Simulation summary

1. amorphous Ta$_{40}$W$_{35}$Si$_{25}$ with one Ta atom replaced by Mg, mean over sites: PBEsol on r2SCAN geometries (remark: not checked against measurements; a learned potential made the glass; only 1 site gave a value; sites were chosen for an easy hop of the host's atom) E$_b$(solute–V_Ta), neighbouring pair, positive for attraction 0.30 eV, hopping barrier to a neighbouring vacant Ta site 0.16 eV, activation energy of the vacancy hop relative to that of Ta itself (difference in barriers minus vacancy binding) -1.48 eV